Simulation summary

alpha-Al2O3 (R-3c), K on Al's site, charge -2, K relaxed off the site, no free-carrier scattering, 1e20 defects/cm³, averaged over directions by PBEsol (partly with r2SCAN force constants) + T-matrix and Boltzmann transport (remark: the same calculation in r2SCAN missed its lab check on dopants that give free carriers; the defect's scattering is probably a little low) -> lattice thermal conductivity κL at 300 K including only the force-constant perturbation of the defect 28.2 W m⁻¹ K⁻¹
the gas-phase dissociation YOBr⁻ → YBr + O⁻ by ωB97M-V//ωB97X-D3(BJ) (remark: not checked against measurements) -> ΔE_diss(0 K) 6.45 eV
clean W(110) surface, reaction [C5H4N]* + Ru(EtCp)2 → EtCp* + [C5H4N]Ru(EtCp)* (Ru(EtCp)2 = bis(ethylcyclopentadienyl)ruthenium) at a full inhibitor layer of pyridine (bound by pyridine → C5H4N* + ½ H2; 4.7 per nm²), 1.48 nm² supercell by rev-vdW-DF2//r2SCAN+rVV10 (remark: not checked against measurements; from a constrained structure, not a true saddle) -> ETS relative to the separated reactants 5.40 eV, activation energy from the adsorbed state 6.05 eV
oxidation of the Ge–Si bond in the SiGe cluster model Ge(SiH3)F2-SiH3 by HO2⁻ in water, 3 extra explicit H2O, [etchant] = 1 M, multistep oxidation pathway by PBE0-D3(BJ)/SMD//B3LYP-D4 (remark: this method missed its lab check; the change with temperature is unreliable; ωB97M-V's barriers for Ge and SiGe are far above those from measured etch rates) -> log10 of the per-bond transition state theory rate in s⁻¹ at 80 °C in 1 M etchant 4.1
amorphous InGaZnO4 with 6.9 OH per nm², reaction O-W(NtBu)2(NMe2)* + H2O → O-W(NtBu)2(OH)* + HNMe2 (co-reactant's ligand exchange; following O-H* + W(NtBu)2(NMe2)2 → O-W(NtBu)2(NMe2)* + HNMe2; the grafted W is bonded to one O and one OH of the surface), 1.16 nm² cell by transition-state theory on rev-vdW-DF2//r2SCAN+rVV10 (remark: r2SCAN+rVV10 missed its lab check on barriers; a higher saddle may lie on the way; one patch of a glass that a learned potential made) -> log10 k_ads→TS (k in s⁻¹) at 400 °C 4.0
polar orthorhombic Hf0.5Zr0.5O2 (space group 29) with a cation-site Ge fraction of 6.25%, +2% biaxially strained (111) film, disorder represented by a single Hf15Zr15Ge2O64 SQS, concerted polarization flip along the tetragonal pathway by r2SCAN+rVV10 (remark: not checked against measurements; the tetragonal structure is distorted) -> polarisation switching barrier 25.9 meV per formula unit, energy of the switched state relative to the initial state, with the dopant sites unchanged 16.6 meV per formula unit, switched charge density along c divided by two (Ps) 37.5 μC/cm², out-of-plane Ps 21.4 μC/cm²
hydroxylated m-HfO2(-111) with terminal and bridging OH coverages of 2.3 and 2.3 nm⁻², surface Hf atom (bonded to 6 O, and to O of the adsorbate; 1.6 Å below the adsorbate-free surface's top heavy atom; one of 2 alike) beside intact adsorbed SiPh(OMe)3, adsorbate coverage of 0.76 per nm² by r2SCAN on r2SCAN+rVV10 geometries -> net Bader charge of the hafnium atom in the ground state 2.67 e, Bader charge on Hf in the core-hole state, including the charge of the hole 2.82 e, spread of initial-state Hf 4f7/2 binding-energy shifts over like sites (maximum minus minimum) 0.12 eV
aqueous-phase conversion of [WO2Cl(OH)(H2O)2] to [WO2Cl2(H2O)2] with uptake of Cl⁻ and H⁺ and release of H2O by ωB97M-V/SMD//B3LYP-D4 with 12 explicit outer waters plus a DLPNO-CCSD(T) correction found without them (remark: not checked against measurements, and ωB97M-V/SMD's mean absolute error on binding constants is 1.8 log units) -> logarithm of the equilibrium constant (log_10 K) at 25 °C -4.9
RuCpEt(CO)2 adsorbed on Si(100)-(2×1), with one H on each dimer atom, coverage 0.85 per nm², intact by r2SCAN+rVV10 (remark: not checked against measurements) -> adsorbate binding energy Eb (more negative = stronger binding) -0.52 eV
gas-phase reaction AlMe2(SH) → AlMe2 + SH by PBE0-D3(BJ) -> interatomic distance from aluminum to the sulfur atom of the leaving ligand in the reactant 2.196 angstrom, cumulative Wiberg-Mayer bond order of the leaving ligand to the remaining fragment 1.06, compliance-based force constant of the bond that breaks 208 N/m, QTAIM charge of the leaving ligand in the reactant -0.79 e, electronic dissociation energy to unrelaxed fragments 413 kJ/mol
oxygen vacancy near the a-SiO2/a-InGaZnO4 interface, at a depth of 6.4 Å in amorphous InGaZnO4 from interface 1 by HISS (remark: one site in one model; a metastable level in HSE06; the glass itself may hold the carrier; the same calculation in HSE06 missed its lab check) -> thermodynamic charge-state transition energy (+1/0) measured from the valence band top of amorphous InGaZnO4 2.72 eV
substitutional Cd on the Ga site in freestanding GaS monolayer by HSE06 (remark: such sites, shapes and spins missed their lab check) -> M_tot (spin only, q = +1) 0.0 μ_B, dNN(Cd–S), q = +1 2.41 angstrom, Bader charge of Cd for the defect in charge state +1 0.89 e, M_tot (spin only, q = 0) 1 μ_B, dNN(Cd–S), q = 0 2.48 angstrom, Bader charge of Cd for the defect in charge state 0 0.70 e
*CH3NC → *CH3N + *C on C49-TiSi2(021) (Si-terminated, cell axes a < c < b) by harmonic transition-state theory on optB88-vdW//rev-vdW-DF2 (remark: the same calculation in rev-vdW-DF2 missed its lab check on barriers) -> log10 of the forward rate coefficient in s⁻¹ at 200 °C 5.9, log10 of the forward rate coefficient in s⁻¹ at 300 °C 7.2, log10 of the forward rate coefficient in s⁻¹ at 400 °C 8.1, log10 of the backward rate constant in site⁻¹ s⁻¹ at 300 °C and unit coverages -4.0
clean Cu(111) surface, reaction MoCl5 → MoCl4* + Cl* at a full inhibitor layer of acetic acid (bound by AcOH → C2H3O2* + ½ H2; 6.7 per nm²), 1.48 nm² supercell by r2SCAN+rVV10 (remark: not checked against measurements; the inhibitors move aside, over an unknown barrier) -> ETS relative to the separated reactants -0.13 eV, change in transition-state energy due to the inhibitor (inhibited − uninhibited, most favorable site on each) 3.45 eV, reaction energy to the adsorbed products, relative to the separated reactants -1.44 eV
bixbyite In2O3 (Ia-3), interstitial Ge, in the lowest form on its migration path by HSE06 (remark: depends on the cell's size; a rival form or path lies close; not checked against measurements) -> lowest principal value of the force dipole tensor at defect charge q = +4, Fermi level at the top of the valence band (positive when it dilates the crystal) 26.8 eV, middle eigenvalue of the elastic dipole tensor, charge state +4, EF at the valence band maximum (positive for lattice expansion) 29.9 eV, elastic dipole tensor, max. principal value (q = +4, EF at VBM, > 0 for expansion) 34.5 eV
clean Co(0001) surface, C atom (in C2H5S; bonded to 3 H and C) of reacted EtSH (split into C2H5S (on Co) and H (on Co)), adsorbate coverage of 1.19 per nm² by r2SCAN ΔSCF on r2SCAN+rVV10 geometries (remark: its lab check passed, but had no case like this; other products may be lower; the hole is probably overscreened in this small cell) -> C 1s binding energy (referenced to the Fermi level, calibrated to one measured line) 284.82 eV
bilayer 1T-ZrSe2 with antiparallel AbC–CbA stacking order, compressed along the stacking direction at 4 GPa, stacking written bottom first, anions in caps by r2SCAN+rVV10 (remark: not checked against measurements) -> relative stacking energy (enthalpy) with AbC AcB set to zero 215.36 meV per unit cell, interlayer distance between facing atomic planes 3.243 angstrom
gaseous TaMe2, name: dimethyltantalum by B2GP-PLYP-D3(BJ)//ωB97X-D3(BJ) (remark: spin-contaminated) -> ΔEel(doublet → quartet) 0.14 eV
amorphous In-Ga-Zn oxide (In:Ga:Zn = 2:1:3), O atom (bonded to 2 Ga and 1 Zn; 2.95 Å from the defect) at interstitial H (charge -1; as H on metal; nearest metals Ga at 1.6 Å, Ga at 2.0 Å, Zn at 2.6 Å, Zn at 3.1 Å and In at 3.3 Å) by HSE06 on r2SCAN geometries (remark: such values missed their lab check; a learned potential made the glass; usually not the lowest form at this charge) -> C_Q (e²qQ/h) of ¹⁷O 4.46 MHz
Ru(acac)2* + H* → Ru(acac)* + Hacac* on Ru(0001), Hacac: acetylacetone (enol), acac: acetylacetonate by harmonic transition-state theory on r2SCAN+rVV10//rev-vdW-DF2 (remark: the same calculation in rev-vdW-DF2 missed its lab check on barriers; the saddle is only one stage's, and another may be higher; DFT didn't follow the whole path) -> log10 of the forward rate coefficient in s⁻¹ per surface site at 200 °C, for unit coverages of the reactants -9.3, log10 of the forward rate coefficient in s⁻¹ per surface site at 300 °C, for unit coverages of the reactants -5.0, log10 of the forward rate coefficient in s⁻¹ per surface site at 400 °C, for unit coverages of the reactants -1.9, log10 of the backward rate constant in site⁻¹ s⁻¹ at 300 °C and unit coverages 2.3
Zr(NMe2)4 adsorbed on α-quartz SiO2(0001) with 9.7 geminal silanols per nm², coverage 0.70 per nm², reacted: ZrC8H25N4 (with H from the surface, on O) by r2SCAN+rVV10 (remark: this method missed its lab check; other products may be lower) -> reactive adsorption energy from the gas (negative if exothermic) -2.19 eV
tetragonal (P42/nmc) Hf0.5Zr0.5O2 with Gd on 6.25% of the cation sites and compensating vacancies on 1.56% of the O sites, clamped to the polar phase's (001) plane at +3% biaxial strain, in its own lowest orientation, one quasi-random Hf15Zr15Gd2O63 cell by r2SCAN+rVV10 (remark: the tetragonal cell is distorted, and is tetragonal only on average) -> CN_eff(O) 3.3, average bond length of O 2.158 angstrom
Si_Ni substitutional defect 0.7 Å beneath the Ni-terminated (100) surface of δ-Ni2Si, unit cell with b < a < c by BEEF-vdW on rescaled rev-vdW-DF2 geometries (remark: the same calculation in rev-vdW-DF2 missed its lab check on pure metals; reference state: run without spin, though it may be magnetic; reference state: a host atom moved far off its site) -> segregation energy relative to the equivalent site 3.8 Å below the surface (negative if this site is favored) -0.47 eV
hexagonal WC (tungsten carbide) (P-6m2), self-supporting film (orientation (10-10), thickness 1.26 nm), 10-atomic-layer slab, asymmetrically terminated, topmost layer C, 300 K, J ∥ [0001] by PBEsol on rescaled r2SCAN geometries (remark: not checked against measurements; functionals differ widely on its moments) -> Sharvin conductance per unit width with EF shifted by -0.2 eV 10.4 G₀/nm, Sharvin conductance per unit width with EF shifted by -0.1 eV 10.7 G₀/nm, Sharvin conductance per unit width with EF shifted by +0.1 eV 11.1 G₀/nm, Sharvin conductance per unit width with EF shifted by +0.2 eV 10.4 G₀/nm
surface reaction Ta(CH3O)2N(ads) + H(ads) → Ta(CH3O)N(ads) + CH3OH(ads) on N-terminated ε-TaN(10-11) by r2SCAN+rVV10//rev-vdW-DF2 (remark: the same calculation in rev-vdW-DF2 missed its lab check; the saddle is only one stage's, and another may be higher; DFT didn't follow the whole path) -> transition-state energy relative to the separately adsorbed reactants 2.63 eV
gas-phase reaction MgCp(OMe) → MgCp + OMe by ωB97M-V//PBE0-D3(BJ) (remark: not checked against measurements) -> enthalpy of bond dissociation at 298 K 395.6 kJ/mol, Gibbs free energy change of the reaction at 298 K and 1 bar 351 kJ/mol, Gibbs free energy change of the reaction at 500 K and 1 bar 317 kJ/mol, Gibbs free energy change of the reaction at 700 K and 1 bar 283 kJ/mol
clean RuAl(110), surface Al atom (bonded to 6 Ru and 3 Al, and to N and C of the adsorbate; 0.3 Å below the adsorbate-free surface's top heavy atom) beside intact adsorbed pyridine, adsorbate coverage of 1.00 per nm² by r2SCAN ΔSCF on r2SCAN+rVV10 geometries (remark: its lab check passed, but had no case like this; its calibration, in a metal, may not carry over) -> Al 2p3/2 binding energy (referenced to the Fermi level, calibrated to one measured line) 72.17 eV
orthorhombic ZrSi2 (zirconium disilicide) (Cmcm), off-center substitutional H at the Si site, Si (4c), 1NN: Si, 2.39 Å by RPBE + defect scattering theory (remark: not checked against measurements; may not be converged with the cell's size; another form has nearly the same energy) -> Δρ0,avg/c in the dilute limit 21.2 μΩ cm per at.%
a-In–Ga–Zn–O with cation ratio In:Ga:Zn = 1:3:2, O atom (bonded to 2 Ga and 1 Zn; 2.93 Å from the defect) at an O vacancy holding one H (charge -1; as H on metal; the missing O was bonded to 1 In and 2 Ga; nearest metals Ga at 1.8 Å, Ga at 2.0 Å, Ga at 2.8 Å, In at 3.0 Å and Zn at 3.3 Å) by r2SCAN (remark: such values missed their lab check; a learned potential made the glass; metals trap two of the electrons, and in HSE06 such forms are almost never as stable as charge +1; includes a lasting rearrangement of the glass) -> C_Q (e²qQ/h) of ¹⁷O 4.95 MHz, EFG asymmetry parameter η 0.37
ZrO2 (polar orthorhombic, Pca2_1) co-doped with Gd on 6.25% and Ga on 6.25% of cation sites, with charge-compensating vacancies on 3.12% of the O sublattice, zero stress, single Zr28Gd2Ga2O62 SQS, single domain, axis 1 ∥ long axis, axis 3 ∥ P (fluorite reference) by HSE06 (remark: not checked against measurements) -> piezoelectric modulus e31 1.39 C/m², piezoelectric modulus e32 -3.31 C/m², piezoelectric modulus e15 -0.09 C/m², piezoelectric modulus e24 0.81 C/m²
Al-substituted rutile TiO2 with interstitial hydrogen (16-f.u. supercell, 1 Al_Ti, 1 H_i), most stable configuration found, fully relaxed cell, P1 symmetry, parent rutile axes a ≤ b, monodomain response at 0 K and fixed strain by r2SCAN+rVV10 with PBEsol's Born charges and ε∞ (remark: this method missed its lab check; the rutile cell can't hold a distortion that may lower it; functionals disagree over twofold along one direction; the cell is polar, so this may be a frozen ferroelectric's response; undoped rutile TiO2 comes out much too soft) -> lowest principal value of the static dielectric constant κ 112, intermediate principal static dielectric constant 145, highest principal value of the static permittivity tensor 237
SiFI* → SiI* + F* on the Si-terminated tetragonal MoSi2(112) surface by rev-vdW-DF2 (remark: this method missed its lab check; the surface itself rearranges; no saddle was found on the path) -> energy of the highest point on the proposed path relative to the adsorbed reactant 0.70 eV